Computed values

At the r²SCAN level, S hopping between interstitial positions in NbAl3 (space group I4/mmm) (S adjacent to 4 Al and 2 Nb at the highest saddle of the three-dimensional diffusion path, with host Al shifted out of lattice positions) shows a nearest S–Al separation of 2.06 Å, a nearest S–Nb separation of 2.42 Å, a separation between S and the nearest non-vacant Al site of the ideal lattice of 1.43 Å, a S displacement from the center of the nearest Al vacancy of 1.5 Å and a jump length of S of 1.59 Å.